DFT results

| Crystal | Space group | Case | Method | Remark | Result |
|---|---|---|---|---|---|
| Pd3Pt3AlIn | C2/m | - | r2SCAN | - | DOS within ~0.4 eV of EF 0.705 states/eV per atom; VRH shear modulus G 62.30 GPa; isotropic Young's modulus in the Voigt–Reuss–Hill (VRH) scheme 169.4 GPa; Pd6AlIn–Pt6AlIn mixing energy (Fm-3m endmembers as reference) -5.902 meV/atom; VRH Poisson's ratio 0.359; polycrystalline P-wave velocity 4.481 km/s |
| PdIn | Pm-3m | - | r2SCAN | - | DOS within ~0.4 eV of EF 0.317 states/eV per atom |
| Ba6Pt2PdAu | R3 | neutral Pd-on-Pt antisite defect (site 1 of 2), 30-atom cell | PBEsol | - | DOS within ~0.4 eV of EF 0.596 states/eV per atom |
| NiAuZn6 | P4/mmm | neutral Au vacancy, 32-atom cell | HISS | - | DOS within ~0.4 eV of EF 0.229 states/eV per atom |
| ScZrBi | I4/mmm | neutral vacancy on the Bi sublattice, 30-atom cell | HSE06 | - | DOS within ~0.4 eV of EF 0.831 states/eV per atom |
| Nb3B2 | P4/mbm | Au replacing Nb (6-fold site), 1 in 18 | vdW-DF3-opt2 | - | DOS within ~0.4 eV of EF 0.385 states/eV per atom |
| Ir3PtNi4Si8 | Pm | - | LDA | - | DOS within ~0.4 eV of EF 0.253 states/eV per atom |
| Zr6FeZn | C2/m | neutral Zr vacancy (12-fold site), 32-atom cell | PBEsol | - | DOS within ~0.4 eV of EF 1.009 states/eV per atom; spin polarization around the Fermi energy 2.14 %; net spin magnetic moment per cell 1.79 μ_B; maximum site-projected spin moment 0.950 μ_B |
| Zn7Al | C2/m | neutral Al vacancy, 32-atom cell | HSE06 | - | DOS within ~0.4 eV of EF 0.271 states/eV per atom |
| platinum diselenide | - | Cl replacing Se in a sheet, 7.14% Cl | PBEsol | - | DOS within ~0.4 eV of EF 0.381 states/eV per atom |
| MgAgZn2 | I-4m2 | - | TM | - | DOS within ~0.4 eV of EF 0.251 states/eV per atom |
| Pd5HgAs | P4/mmm | Cu substituting for Pd (12-fold site), 1 in 20 | r2SCAN | - | DOS within ~0.4 eV of EF 0.338 states/eV per atom |
| Pt2CuAl | P4/mmm | Co replacing Al, 1 in 8 | r2SCAN | - | DOS within ~0.4 eV of EF 0.270 states/eV per atom; spin polarization around the Fermi energy -13.32 %; net spin magnetic moment per cell 2.656 μ_B; maximum site-projected spin moment 2.228 μ_B |
| Sc2Rh6B | Fm-3m | - | MS0 | - | DOS within ~0.4 eV of EF 0.623 states/eV per atom |
| CaMg4Au2 | P42/mnm | neutral Mg vacancy, 28-atom cell | MS1 | - | DOS within ~0.4 eV of EF 0.401 states/eV per atom |
| Hf3Zn2Pb | P4/mmm | - | LDA | - | DOS within ~0.4 eV of EF 0.708 states/eV per atom |
| tungsten digermanide | I4/mmm | Sc replacing W, 1 in 9 | PBEsol | - | DOS within ~0.4 eV of EF 0.293 states/eV per atom |
| SrIr2Si2 | I4/mmm | neutral Ir self-interstitial, 25-atom cell | mBEEF | - | DOS within ~0.4 eV of EF 0.245 states/eV per atom |
| NbRh5Si | P4/mmm | Au replacing Rh (11-fold site), 1 in 20 | r2SCAN | - | DOS within ~0.4 eV of EF 0.654 states/eV per atom |
| UPtGa | P-62m | Si replacing Ga, 16.7% Si | r2SCAN | - | DOS within ~0.4 eV of EF 0.973 states/eV per atom; spin polarization around the Fermi energy 60.35 %; net spin magnetic moment per cell 14.99 μ_B; maximum site-projected spin moment 2.232 μ_B |
| UFeAs2 | P4/nmm | - | TASK | doubtful | DOS within ~0.4 eV of EF 0.550 states/eV per atom; spin polarization around the Fermi energy -64.97 %; maximum site-projected spin moment 2.581 μ_B |
| SrIn6Ga2 | P4/mmm | Zn replacing Ga, 1 in 8 | vdW-DF2 | - | DOS within ~0.4 eV of EF 0.460 states/eV per atom |
| ZrNiCuAl | F-43m | - | r2SCAN | - | DOS within ~0.4 eV of EF 0.444 states/eV per atom |
| NbRuNiAl | F-43m | Fe replacing Ru, 1 in 8 | HSE06 | - | DOS within ~0.4 eV of EF 0.064 states/eV per atom; spin polarization around the Fermi energy 90.58 %; net spin magnetic moment per cell 16 μ_B; maximum site-projected spin moment 1.919 μ_B |
| L12 titanium trialuminide | Pm-3m | In replacing Ti, 1 in 8 | WC | - | DOS within ~0.4 eV of EF 0.546 states/eV per atom |
| Ti4CSb2P | P-3m1 | Pb substituting for Sb, 1 in 8 | revTPSS | - | DOS within ~0.4 eV of EF 0.621 states/eV per atom |
| BaPt4B4 | I4/m | C replacing B, 1 in 12 | r2SCAN | - | DOS within ~0.4 eV of EF 0.235 states/eV per atom |
| PtCoO2 | R-3m | Te substituting for Co, 1 in 7 | OFR2 | - | DOS within ~0.4 eV of EF 0.465 states/eV per atom |
| Bi2Te3-type In2Te3 | R-3m | - | HSE12s | - | DOS within ~0.4 eV of EF 0.225 states/eV per atom |
| ScZn2 | P63/mmc | Cd substituting for Zn (6-fold site), 1 in 24 | r2SCAN+SOC | - | DOS within ~0.4 eV of EF 0.753 states/eV per atom |
| Ta4AlB10 | P6/mmm | - | r2SCAN | - | DOS within ~0.4 eV of EF 0.243 states/eV per atom |
| Sc3Zr | C2/m | neutral vacancy on the Zr sublattice, 32-atom cell | HSE06 | - | DOS within ~0.4 eV of EF 1.192 states/eV per atom |